rutile SnO2 (space group P42/mnm) / PBEsol+SOC / computed max. energy gap near E$_F$ 0.939 eV / computed HOMO-LUMO gap 0.939 eV; vs lab value: band gap 3.7 eV (rutile)
cubic Zn$_4$PdY (space group F$\bar{4}$3m, cubic), zirconium substituting for yttrium, 1/4 substitution / vdW-DF-cx (remark: doubtful: it includes the strain energy of another functional's geometry) / substitution energy 0.87 eV
orthorhombic PbCdRb$_2$ (space group Cmcm, orthorhombic), neutral vacant lead site, 32-atom simulation cell, with respect to the elemental phases / r²SCAN (remark: doubtful) / energy of formation 1.78 eV
K2NiF4-type Ca2SiO4 (space group I4/mmm), Cu substituting for Ca, 1 in 10 / r²SCAN / lattice parameter a 3.542 Å / lattice constant c 11.71 Å / avg. dopant–NN distance (9 neighbors) 2.461 Å / change in average atomic volume -0.768 %
(100)-oriented tetragonal In$_4$RbI$_5$ surface (space group I4/m, tetragonal), 10.9-Å-thick slab / HSE06 / computed electronic band gap 2.78 eV
MgPb2S3 (space group Immm) / PBEsol / E$_{form}$ -0.82 eV atom⁻¹
(100)-oriented orthorhombic NiCo$_2$VSi$_5$ surface (space group Imm2, orthorhombic), 5.6-Å-thick slab / LDA (remark: doubtful: it includes the strain energy of another functional's geometry) / surface energy γ 2.34 J/m2
KGeH3 (space group Pmn21), neutral H vacancy (site 2 of 2), 40-atom cell, from the pure elements / PBEsol / energy of formation 0.98 eV
tetragonal NbHf$_4$C$_2$N$_3$ (space group I4mm, tetragonal) / r²SCAN / DOS within ~0.4 eV of E$_F$ 0.285 states/eV per atom
TaCu2Al (space group P4mm), (110) surface, 8.0 Å film / r²SCAN+SOC / DOS within ~0.2 eV of E$_F$ 0.545 states/eV per atom
Hf3MnIr2 (space group P4/mmm), (110) surface, 6.9 Å film / PBEsol / DOS within ~0.2 eV of E$_F$ 0.756 states/eV per atom / spin polarisation of the electronic states near the Fermi level -34.91 % / largest local magnetic moment (spin contribution) 2.517 μB
(110)-oriented tetragonal Ga$_2$PBi surface (space group I$\bar{4}$2d, tetragonal), 6.2-Å-thick slab / HISS / computed lowest direct bandgap 0.863 eV
Au2AgZn (space group R-3m), (10-10) surface, 8.4 Å film / r²SCAN+SOC (remark: doubtful: it includes the strain energy of another functional's geometry) / surface energy γ 0.91 J/m2
Na2BeGeSe4 (space group I-4), Al substituting for Ge, 1 in 4 / SevenNet-0 (machine-learned potential) / substitution energy -1.21 eV
trigonal Pt$_3$Zr$_2$Se$_{10}$ (space group P$\bar{3}$m1, trigonal), neutral selenium on the platinum site (site 2 of 2), 45-atom supercell / vdW-DF2 / DOS within ~0.4 eV of E$_F$ 0.190 states/eV per atom
hexagonal Y$_8$Te (space group P$\bar{6}$2m, hexagonal), bismuth substituting for yttrium (12-fold site), 1/24 substitution / r²SCAN / substitution energy -0.71 eV
(110)-oriented tetragonal Y$_5$SbBi$_4$ surface (space group I4/m, tetragonal), 13.9-Å-thick slab / r²SCAN / surface energy γ 0.83 J/m2
monoclinic In$_2$LiSr$_3$ (space group P2/m, monoclinic) / r²SCAN / K$_0$ 24 GPa
cubic Pb$_2$K$_2$O$_3$ (space group I2$_1$3, cubic), neutral oxygen self-interstitial, 28-atom simulation cell, with respect to the elemental phases / r²SCAN+rVV10 / energy of formation -0.20 eV
rhombohedral YLi$_2$RbCl$_6$ (space group R$\bar{3}$, rhombohedral), neutral yttrium self-interstitial, 40-atom simulation cell, with respect to the elemental phases / r²SCAN (remark: doubtful: it includes the strain energy of another functional's geometry) / energy of formation 2.28 eV
tetragonal SnGa$_2$La$_5$ (space group I4/mcm, tetragonal), neutral tin on the lanthanum site (6-fold site), 32-atom supercell / PBEsol / DOS within ~0.4 eV of E$_F$ 0.992 states/eV per atom
AgInGeS4 (space group I-4), Sn_In, on 1 of 5 sublattice sites / r²SCAN+D3(BJ) / total spin magnetic moment of the cell 1 μB / largest local magnetic moment (spin contribution) 0.175 μB
Ba2SrAu6 (space group P6/mmm), (10-10) surface, 7.1 Å film / WC (remark: doubtful: it includes the strain energy of another functional's geometry) / surface energy γ 0.95 J/m2
(10$\bar{1}$0)-oriented hexagonal Al$_5$PdY$_3$ surface (space group P$\bar{6}$2m, hexagonal), 6.0-Å-thick slab / r²SCAN / mean nearest-neighbour distance 2.761 Å / film thickness (nucleus to nucleus) 4.880 Å / closest atom–atom distance 2.706 Å